DFT results

| Compound | Space group | Case | Functional | Remark | Result |
|---|---|---|---|---|---|
| the gas-phase reaction IrBr → Ir + Br | - | - | a collision-limit estimate on PBE0-D3(BJ) | not checked against measurements; spin-orbit coupling is treated only roughly | maximum possible log10 k∞ at 200 °C, k∞ in s⁻¹ -17.7; maximum possible log10 k∞ at 300 °C, k∞ in s⁻¹ -12.0; maximum possible log10 k∞ at 400 °C, k∞ in s⁻¹ -8.0 |
| gas-phase dissociative ionization e⁻ + Si(NMe2)2(OiPr) → Si(NMe2)2 + OiPr⁺ (rearranged) + 2 e⁻ | - | - | ωB97M-V//ωB97X-D3(BJ) | not checked against measurements | thermodynamic energy threshold E_thr at 0 K 8.41 eV |
| *CH3NC(CH3)NCH → *CH3NC(CH3)N + *CH on the Al-terminated (100) facet of RuAl | - | - | rev-vdW-DF2 | this method missed its lab check | activation energy (E_a) relative to the adsorbed reactant state 1.03 eV |
| an isolated pair of neutral H and Mn atoms | - | lowest electronic state found, relative to the separate atoms | scalar-relativistic LDA | not checked against measurements | V(r = 0.25 Å) 391.4 eV; V(r = 0.3 Å) 260.4 eV; V(r = 0.35 Å) 177.5 eV; V(r = 0.4 Å) 123.7 eV; V(r = 0.45 Å) 87.97 eV; V(r = 0.5 Å) 63.68 eV |
| a shorted capacitor of polar (Pca21) Hf0.5Zr0.5O2 (111) between Ru(0001) electrodes | - | 6 cation planes thick, ordered alloy, hcp Ru strained to fit the film, abrupt single-domain model, polarization counted from cubic fluorite, with Ta in place of all the outermost cations and 1/2 O added for each outermost cation at its top interface, polarized away from the top interface | r2SCAN+rVV10 | not checked against measurements | out-of-plane electric field in the film (negative when opposite to the polarization) 5.9 MV/cm |
| hydroxylated m-ZrO2(-111) with 4.5 bridging OH/nm² | - | reaction O-H* + Hf(MeCp)2Me(OMe) → O-Hf(MeCp)2(OMe)* + CH4 (Hf(MeCp)2Me(OMe) = methoxo(methyl)bis(methylcyclopentadienyl)hafnium), in-plane cell area 1.33 nm² | ωB97M-V//r2SCAN+rVV10 | r2SCAN+rVV10 missed its lab check on barriers; includes a rearrangement of the surface; other bonds change too | activation energy E_a referenced to the adsorbed state 0.87 eV |
| aqueous-phase [WO(O2)2(OH)(H2O)]− | - | distorted pentagonal bipyramidal, singlet, ligand bound by 4 O; ligand, in any protonation state: peroxide | ωB97M-V/SMD//B3LYP-D4 with no outer waters | - | lowest Wiberg bond order from W to the ligand's O 0.65; highest Wiberg bond order from W to the ligand's O 0.68; W–O(oxo) Wiberg bond order 1.72; tungsten–hydroxo Wiberg bond order (WBO) 0.69; W–OH₂ bond order (Wiberg) 0.15 |
| polar Pca2₁ phase of HfO2 with 12.5 cat.% La and F on 6.25% of anion sites | - | cell relaxed to zero stress, single Hf28La4O60F4 SQS, all units switched together via the tetragonal structure | r2SCAN+rVV10 | not checked against measurements; the tetragonal structure is distorted | ferroelectric switching barrier 73.5 meV per formula unit; ΔE(reversed − initial), same dopant site occupancy 43.0 meV per formula unit; half the switched polarization along c 43.7 μC cm⁻² |
| adlayer of iPr-dad on Si-terminated CoSi2(111) | - | 1.49 nm² cell, iPr-dad: 1,4-diisopropyl-1,4-diazabutadiene | rev-vdW-DF2 | - | work function at an adsorbate density of 0.7 nm⁻² 4.18 eV; layer-averaged Bader charge of the adsorbates at a surface density of 0.7 nm⁻² -1.28 e; work function at an adsorbate density of 1.3 nm⁻² 3.79 eV; layer-averaged Bader charge of the adsorbates at a surface density of 1.3 nm⁻² -1.33 e; work function at an adsorbate density of 2.0 nm⁻² 3.57 eV; layer-averaged Bader charge of the adsorbates at a surface density of 2.0 nm⁻² -1.51 e |
| hydroxylated β-Ga2O3(010), with 5.8 terminal OH and 5.8 bridging OH per nm² | - | band of the bend of OH bonded to two Ga (the 2nd highest in wavenumber of 6 such; 4 modes per cell), 1.4 nm² cell | DFT (PBEsol) | not checked against measurements | surface-normal component of the infrared intensity per cell 11 km/mol |
| gas-phase reaction Ga(iPr-amd) + H2O → Ga(OH) + HiPr-amd | - | iPr-amd: N,N'-diisopropylacetamidinato | ωB97M(2)//PBE0-D3(BJ) | not checked against measurements; the saddle lies below the separated products; the reactants first form a complex; the barrier from the reactants' complex may be much higher | apparent enthalpy barrier of the single step at 298 K, relative to infinitely separated reactants -15.9 kJ mol⁻¹ |
| SiHCl3 on Mo(321) | - | - | optB88-vdW//rev-vdW-DF2 | the same calculation in rev-vdW-DF2 missed its lab check on binding energies; some starts fell apart, so it may be short-lived | G_ads (harmonic), 10 Pa, 200 °C 0.27 eV; G_ads (harmonic), 10 Pa, 300 °C 0.51 eV; G_ads (harmonic), 10 Pa, 400 °C 0.74 eV |
| hexagonal gallium(III) nitride | - | fluorine on the nitrogen site, neutral, F relaxed off-center, resembling a vacancy-interstitial pair | HSE06 hybrid DFT | - | distance r(F–Ga) to the nearest Ga (counting atoms neighbouring F or its initial position) 1.92 Å; 2nd shortest F–Ga distance, counting neighbors of F and of its unrelaxed position 2.00 Å; fluorine–gallium separation (3rd closest Ga atom neighbouring F or its initial position) 2.19 Å; distance r(F–N) to the nearest N (counting atoms neighbouring F or its initial position) 2.53 Å; 2nd shortest F–N distance, counting neighbors of F and of its unrelaxed position 2.57 Å; F–Ga distance (4th nearest Ga among the neighbors of F and of its original site) 2.83 Å |
| elementary step SiH3SiH2SiH2* + * → SiH3SiH2* + SiH2* on Si-terminated TiSi2(111) in the C54 phase | - | - | rev-vdW-DF2 | - | breaking Si–Si bond length in the transition state 2.69 Å; imaginary frequency of the transition state (magnitude, rigid slab) 84 cm-1; q_ads(TS), net Bader charge -0.54 e; ZPE(TS) − ZPE(reactant state) -0.01 eV |
| (0001)-oriented β-Si3N4 with surface concentrations of 6.0 × 10¹⁴ NH2/cm² and 6.0 × 10¹⁴ NH/cm² | - | reacted HI (split into I (with no bond to the surface) and H (on N)), surface coverage 0.67 nm⁻² | r2SCAN on r2SCAN+rVV10 geometries | other products may be lower | vacuum-level shift upon adsorption (vs. the adsorbate-free surface) 1.51 eV |
| Pt2Al3 | P-3m1 | off-center C on the Al site, 1a sublattice of Al | RPBE | not checked against measurements | formation energy relative to the most stable C site in the extreme Pt-rich limit, where a native defect has zero formation energy 0.42 eV; formation energy relative to the most stable C site in the extreme Al-rich limit, where a native defect has zero formation energy 3.50 eV; relative formation energy of C (most stable site = 0) at chemical potentials midway between the two limits 1.54 eV |
| rutile-phase TiO2 doped substitutionally with 1 Al in place of Ti and interstitially with 1 H per 8 formula units | - | most stable ordering in the search, (110) layer under 0% equibiaxial strain, P1 phase, a ≤ b along the ideal rutile axes | DFT (PBEsol) | not checked against measurements; undoped rutile TiO2 comes out much too soft; includes local shifts around the defects | average a-axis polar displacement of titanium atoms 0.046 Å; site-averaged Ti polar displacement δ_b 0.004 Å; mean Ti polar displacement ⟨u_c⟩ 0.053 Å |
| amorphous InGaZnO_x (In/Ga/Zn molar ratio 5/1/3) | - | O atom (bonded to 2 In and 2 Zn; 3.56 Å from the defect) at an O vacancy (charge +2; the missing O was bonded to 3 In and 1 Zn; nearest metals In at 2.3 Å, In at 2.7 Å, Zn at 2.7 Å, In at 2.8 Å and In at 3.4 Å) | r2SCAN meta-GGA | not checked against measurements; a learned potential made the glass; includes a lasting rearrangement of the glass; without the cell's charged background, about 0.2 eV higher per unit of positive charge; with the core hole its sign may differ | initial-state chemical shift of the O 1s binding energy from its mean in the defect-free film -0.01 eV; O 1s BE shift (initial state only, same atom, defective minus pristine) -0.33 eV |
| LiAuSn | P63/mmc | r2SCAN-relaxed structure | LAK | - | a-axis ρ₀λ figure of merit in the constant-mean-free-path approximation 15.5 ×10⁻¹⁶ Ω m²; c-axis ρ₀λ figure of merit in the constant-mean-free-path approximation 10.7 ×10⁻¹⁶ Ω m²; ρ×λ figure of merit (constant mean free path, from the isotropic average of the conductivity tensor) 13.5 ×10⁻¹⁶ Ω m² |
| a-InGaZnO4 model prepared by cooling at 270 K/ps | - | O atom (neighbours Zn at 1.84 Å (which has 3 O), In at 2.09 Å (6 O), In at 2.11 Å (6 O); 3.0 Å from the defect) at an O vacancy (charge 0; the missing O was bonded to 1 In, 1 Ga and 2 Zn; nearest metals Ga at 1.7 Å, In at 1.8 Å, Zn at 2.5 Å, Zn at 2.6 Å and Ga at 3.4 Å), smeared by 1 eV, energy axis anchored to the peak position measured for ZnO | LAK with a full core hole on r2SCAN geometries | not checked against measurements; a learned potential made the glass | O K-edge absorption cross section at the 1st of 2 peaks 1.08 Mb; oxygen K-edge photoabsorption cross section at peak 2 of 2 0.60 Mb |
| amorphous In-Ga-Zn oxide (In:Ga:Zn = 1:3:2) | - | Ga atom (neighbours O at 1.82, 1.92 and 1.95 Å; H at 1.95 Å; nearest metal Zn at 2.70 Å; 1.69 Å from the defect) with the most spin in its sphere at an O vacancy holding one H (charge 0; as H on metal; the missing O was bonded to 2 Ga and 1 Zn; nearest metals Ga at 1.7 Å, Zn at 1.9 Å, Ga at 1.9 Å, Ga at 2.9 Å and Zn at 3.5 Å) | r2SCAN meta-GGA | a learned potential made the glass; this form is never the stable one in HSE06 | s-orbital spin population in the atom's PAW sphere 0.116 electrons; p-electron spin moment of the atom within its PAW sphere 0.100 electrons; n_d↑ − n_d↓ in the atom's PAW sphere 0.009 electrons |
| WC (tungsten carbide) | P-6m2 | randomly distributed substitutional H on C sites, 6% of C sites, equivalent to 2.9 per 100 total lattice sites | DFT (PBEsol) | - | typical d_NN(H–H) 5.15 Å; typical separation of H from its nearest C neighbour 2.74 Å; typical separation of H from its nearest W neighbour 2.10 Å; typical d_NN(C–C) 2.83 Å; typical separation of C from its nearest W neighbour 2.18 Å; typical d_NN(W–W) 2.82 Å |
| sinoite (disilicon dinitride oxide) | - | iron on the silicon site, charge +1, spin 3/2, about C1 symmetry, nucleus: N with 2 Si at 1.76 to 1.77 Å and 1 Fe at 1.79 Å, 1.79 Å from the atom with the most spin | HSE06 hybrid DFT | the ground state is unsure | ¹⁴N A-tensor eigenvalue of smallest magnitude 4.33 MHz; ¹⁴N HFC principal value A_ii (second largest in magnitude) 7.01 MHz; largest-magnitude principal value of the ¹⁴N hyperfine tensor -8.97 MHz; part of the ¹⁴N hyperfine constant a_iso due to core-electron spin polarization 3.60 MHz |
| bare InP(110) | - | reaction GaCl(g) → GaCl* (adsorption of a growth species), A_cell = 1.47 nm² | RPBE//r2SCAN+rVV10 | not checked against measurements | adsorption energy (negative if bound) -0.59 eV |